Computed values

calcium fluoride (CaF<sub>2</sub>) in No. 225, Li in an interstitial position by HSE06 (remark: the guest may have taken a host atom's site; this charge state isn't settled) -> shortest Li–F separation, defect charge -1 1.69 Å